First-principles data

Compound & Space group & Theory & Remark & Result \\
\hline
tetragonal PdCuAsO & P4/nmm & MACE-MPA-0 (machine-learned potential) & - & second-order elastic constant C$_{44}$ 4.62 GPa; VRH Poisson's ratio 0.380; polycrystalline P-wave velocity 3.378 km s⁻¹; polycrystalline transverse sound velocity 1.489 km s⁻¹; elastic Debye temperature θ$_D$ 194.1 K \\
rhombohedral Ca$_2$Rh$_3$Al & R-3m & PET-OMat-S (machine-learned potential) & - & second-order elastic constant C$_{44}$ 31.79 GPa; VRH Poisson's ratio 0.317; polycrystalline P-wave velocity 5.061 km s⁻¹; polycrystalline transverse sound velocity 2.621 km s⁻¹; elastic Debye temperature θ$_D$ 332.2 K \\
tetragonal RbKCa$_2$P$_2$ & P4mm & PET-OMat-S (machine-learned potential) & - & second-order elastic constant C$_{44}$ 5.06 GPa; VRH Poisson's ratio 0.307; polycrystalline P-wave velocity 4.043 km s⁻¹; polycrystalline transverse sound velocity 2.133 km s⁻¹; elastic Debye temperature θ$_D$ 222.2 K \\
tetragonal RbMg$_4$Sb$_3$ & P4/mmm & PET-OMat-S (machine-learned potential) & - & second-order elastic constant C$_{44}$ 4.18 GPa; VRH Poisson's ratio 0.284; polycrystalline P-wave velocity 3.061 km s⁻¹; polycrystalline transverse sound velocity 1.681 km s⁻¹; elastic Debye temperature θ$_D$ 175.6 K \\
tetragonal TaCo$_2$Cu & P4/mmm & SevenNet-l3i5 (machine-learned potential) & - & second-order elastic constant C$_{44}$ 92.83 GPa; VRH Poisson's ratio 0.357; polycrystalline P-wave velocity 5.043 km s⁻¹; polycrystalline transverse sound velocity 2.376 km s⁻¹; elastic Debye temperature θ$_D$ 343.4 K \\
cubic Ta$_2$CrCo & Fm-3m & DFT-HSE06 & - & second-order elastic constant C$_{44}$ 92.54 GPa; largest local spin magnetic moment μ$_{spin}$ 1.747 μ_B; VRH Poisson's ratio 0.303; polycrystalline P-wave velocity 5.118 km s⁻¹; polycrystalline transverse sound velocity 2.721 km s⁻¹; elastic Debye temperature θ$_D$ 370.2 K \\
rhombohedral LaZnAsN & R3m & MACE-MPA-0 (machine-learned potential) & doubtful: it relaxed to a cell whose proportions differ from the given one's by over 8% & second-order elastic constant C$_{44}$ 19.77 GPa; VRH Poisson's ratio 0.418; polycrystalline P-wave velocity 3.593 km s⁻¹; polycrystalline transverse sound velocity 1.352 km s⁻¹; elastic Debye temperature θ$_D$ 164.6 K \\
tetragonal Ba$_2$Ag$_2$SeTeBr$_2$ & P4mm & PET-MAD-S 1.6+D3(BJ) (machine-learned potential) & - & second-order elastic constant C$_{44}$ 20.35 GPa; VRH Poisson's ratio 0.303; polycrystalline P-wave velocity 2.998 km s⁻¹; polycrystalline transverse sound velocity 1.593 km s⁻¹; elastic Debye temperature θ$_D$ 172.4 K \\
hexagonal ZrNbRuN$_3$ & P6$_3$22 & MACE-MPA-0 (machine-learned potential) & - & second-order elastic constant C$_{44}$ 83.21 GPa; VRH Poisson's ratio 0.332; polycrystalline P-wave velocity 7.240 km s⁻¹; polycrystalline transverse sound velocity 3.628 km s⁻¹; elastic Debye temperature θ$_D$ 545.6 K \\
trigonal Ca$_2$MgO$_3$ & P-3m1 & rigid-ion Morse (force field) & - & second-order elastic constant C$_{44}$ 86.48 GPa; VRH Poisson's ratio 0.290; polycrystalline P-wave velocity 7.899 km s⁻¹; polycrystalline transverse sound velocity 4.292 km s⁻¹; elastic Debye temperature θ$_D$ 618.7 K \\
rhombohedral MgCd$_5$ZnTe$_7$ & R3m & MACE-MPA-0 (machine-learned potential) & - & second-order elastic constant C$_{44}$ 10.47 GPa; VRH Poisson's ratio 0.339; polycrystalline P-wave velocity 3.140 km s⁻¹; polycrystalline transverse sound velocity 1.551 km s⁻¹; elastic Debye temperature θ$_D$ 157.8 K \\
tetragonal Nb$_3$Mo$_2$Ru & P4/mmm & PET-OMAD-S (machine-learned potential) & - & second-order elastic constant C$_{44}$ 53.29 GPa; VRH Poisson's ratio 0.353; polycrystalline P-wave velocity 5.588 km s⁻¹; polycrystalline transverse sound velocity 2.667 km s⁻¹; elastic Debye temperature θ$_D$ 354.2 K \\
rhombohedral La$_2$Ru$_3$Pt & R-3m & SevenNet-l3i5 (machine-learned potential) & - & second-order elastic constant C$_{44}$ 22.75 GPa; VRH Poisson's ratio 0.452; polycrystalline P-wave velocity 3.715 km s⁻¹; polycrystalline transverse sound velocity 1.096 km s⁻¹; elastic Debye temperature θ$_D$ 137.9 K \\
tetragonal Rb$_2$CaMgSb$_2$ & P-4m2 & PET-OMat-S (machine-learned potential) & - & second-order elastic constant C$_{44}$ 9.08 GPa; VRH Poisson's ratio 0.250; polycrystalline P-wave velocity 3.141 km s⁻¹; polycrystalline transverse sound velocity 1.814 km s⁻¹; elastic Debye temperature θ$_D$ 178.2 K \\
tetragonal MoAuAl & I4mm & PET-OMAD-S (machine-learned potential) & - & second-order elastic constant C$_{44}$ 52.99 GPa; VRH Poisson's ratio 0.375; polycrystalline P-wave velocity 4.567 km s⁻¹; polycrystalline transverse sound velocity 2.040 km s⁻¹; elastic Debye temperature θ$_D$ 275.1 K \\
rhombohedral In$_7$NP$_6$ & R3m & DFT-PBEsol & - & second-order elastic constant C$_{44}$ 27.82 GPa; VRH Poisson's ratio 0.308; empirically predicted hardness H$_V$ 4.684 GPa; polycrystalline P-wave velocity 4.738 km s⁻¹; polycrystalline transverse sound velocity 2.496 km s⁻¹; elastic Debye temperature θ$_D$ 288.4 K \\
hexagonal MoCu$_2$ & P6/mmm & EAM (force field) & - & second-order elastic constant C$_{44}$ 20.99 GPa; VRH Poisson's ratio 0.332; polycrystalline P-wave velocity 4.333 km s⁻¹; polycrystalline transverse sound velocity 2.171 km s⁻¹; elastic Debye temperature θ$_D$ 301.5 K \\
hexagonal PtIr$_2$Cu$_3$ & P-6m2 & MACE-MPA-0 (machine-learned potential) & - & second-order elastic constant C$_{44}$ 54.93 GPa; VRH Poisson's ratio 0.340; polycrystalline P-wave velocity 4.517 km s⁻¹; polycrystalline transverse sound velocity 2.225 km s⁻¹; elastic Debye temperature θ$_D$ 312.1 K \\
In2 La1 Y1 Zn2 & P3̄m1, No. 164 & PET-OMAD-S (machine-learned potential) & - & second-order elastic constant C$_{44}$ 38.41 GPa; VRH Poisson's ratio 0.251; polycrystalline P-wave velocity 4.008 km s⁻¹; polycrystalline transverse sound velocity 2.311 km s⁻¹; elastic Debye temperature θ$_D$ 267.1 K \\
hexagonal KBaSb & P6$_3$/mmc & PET-OMAD-S (machine-learned potential) & - & second-order elastic constant C$_{44}$ 20.61 GPa; VRH Poisson's ratio 0.229; polycrystalline P-wave velocity 3.162 km s⁻¹; polycrystalline transverse sound velocity 1.873 km s⁻¹; elastic Debye temperature θ$_D$ 184.6 K \\
tetragonal TiVCN & P4mm & MACE-MPA-0 (machine-learned potential) & - & second-order elastic constant C$_{44}$ 137.3 GPa; VRH Poisson's ratio 0.245; polycrystalline P-wave velocity 9.373 km s⁻¹; polycrystalline transverse sound velocity 5.450 km s⁻¹; elastic Debye temperature θ$_D$ 853.5 K \\
tetragonal BaYCa$_2$Pt & P4/mmm & PET-OMat-S (machine-learned potential) & - & second-order elastic constant C$_{44}$ 14.42 GPa; VRH Poisson's ratio 0.289; polycrystalline P-wave velocity 3.388 km s⁻¹; polycrystalline transverse sound velocity 1.845 km s⁻¹; elastic Debye temperature θ$_D$ 183.3 K \\
HfAuIn & F-43m & DFT-r2SCAN & - & second-order elastic constant C$_{44}$ 71.74 GPa; VRH Poisson's ratio 0.296; polycrystalline P-wave velocity 4.106 km s⁻¹; polycrystalline transverse sound velocity 2.209 km s⁻¹; elastic Debye temperature θ$_D$ 261.7 K \\
rhombohedral Ti$_3$Bi$_2$ & R-3m & PET-OMat-S (machine-learned potential) & - & second-order elastic constant C$_{44}$ 44.97 GPa; VRH Poisson's ratio 0.306; polycrystalline P-wave velocity 3.769 km s⁻¹; polycrystalline transverse sound velocity 1.993 km s⁻¹; elastic Debye temperature θ$_D$ 237.5 K \\
tetragonal CuAsN$_2$ & I-42d & PET-OMAD-S (machine-learned potential) & - & second-order elastic constant C$_{44}$ 80.83 GPa; VRH Poisson's ratio 0.326; polycrystalline P-wave velocity 6.306 km s⁻¹; polycrystalline transverse sound velocity 3.203 km s⁻¹; elastic Debye temperature θ$_D$ 478.0 K \\
Ag1 Ge1 In1 S4 & I4̄, No. 82 & DFT-r2SCAN & - & second-order elastic constant C$_{44}$ 20.91 GPa; VRH Poisson's ratio 0.321; polycrystalline P-wave velocity 3.617 km s⁻¹; polycrystalline transverse sound velocity 1.858 km s⁻¹; elastic Debye temperature θ$_D$ 212.4 K \\
trigonal CoPdCu$_2$In & P3m1 & DFT-PBEsol & not the ground state & second-order elastic constant C$_{44}$ 36.33 GPa; largest local spin magnetic moment μ$_{spin}$ 1.476 μ_B \\
tetragonal In$_4$Ga$_3$AlP$_8$ & P-4m2 & PET-OMat-S (machine-learned potential) & - & second-order elastic constant C$_{44}$ 48.73 GPa; VRH Poisson's ratio 0.268; empirically predicted hardness H$_V$ 5.645 GPa; polycrystalline P-wave velocity 5.324 km s⁻¹; polycrystalline transverse sound velocity 2.997 km s⁻¹; elastic Debye temperature θ$_D$ 346.5 K \\
cubic CrCu$_4$In & F-43m & DFT-r2SCAN & - & second-order elastic constant C$_{44}$ 59.09 GPa; largest local spin magnetic moment μ$_{spin}$ 3.864 μ_B; VRH Poisson's ratio 0.328; polycrystalline P-wave velocity 4.768 km s⁻¹; polycrystalline transverse sound velocity 2.415 km s⁻¹; elastic Debye temperature θ$_D$ 336.5 K \\
MgY2Ag & P4/mmm & PET-MAD-S 1.6 (machine-learned potential) & - & second-order elastic constant C$_{44}$ 35.00 GPa; VRH Poisson's ratio 0.297; polycrystalline P-wave velocity 4.026 km s⁻¹; polycrystalline transverse sound velocity 2.164 km s⁻¹; elastic Debye temperature θ$_D$ 243.6 K \\
tetragonal PdAl$_4$Si & I4$_1$/amd & SevenNet-0 (machine-learned potential) & - & second-order elastic constant C$_{44}$ 24.86 GPa; VRH Poisson's ratio 0.407; polycrystalline P-wave velocity 5.771 km s⁻¹; polycrystalline transverse sound velocity 2.289 km s⁻¹; elastic Debye temperature θ$_D$ 296.0 K \\
IrPtCuAl & F-43m & N12 & - & second-order elastic constant C$_{44}$ 114.5 GPa; VRH Poisson's ratio 0.346; polycrystalline P-wave velocity 4.673 km s⁻¹; polycrystalline transverse sound velocity 2.270 km s⁻¹; elastic Debye temperature θ$_D$ 320.2 K \\